Computed values

Compound; Case; Functional; Remark; ΔH(298 K) relative to separated reactants [kJ/mol]
product adduct in the gas-phase ligand-exchange reaction of SiCl3CH2CH3 with Zn(C2H5)2 to give SiCl2(CH2CH3)2 and Zn(C2H5)Cl; singlet; ωB97M-V//ωB97X-D3(BJ); not checked against measurements; -114.6
pre-abstraction complex for WF6 + GeH3 → WF5 + GeH3F (gas phase); doublet; r²SCAN-D4//ωB97X-D3(BJ); "not checked against measurements; strong spin-orbit coupling is left out"; -0.5
intermediate of the gas-phase protolysis ScCp3 + N2H4 → Sc(NH2NH)Cp2 + CpH; singlet, whose only reacting bonds are the old H-N and the new Sc-N; PBE0-D3(BJ)//ωB97X-D3(BJ); not checked against measurements; -35.0
intermediate complex on the reactant side of the transition state for the gas-phase insertion MoOCl3 + SiF2 → MoO(SiClF2)Cl2; doublet; PBE0-D3(BJ)//ωB97X-D3(BJ); not checked against measurements; -48.7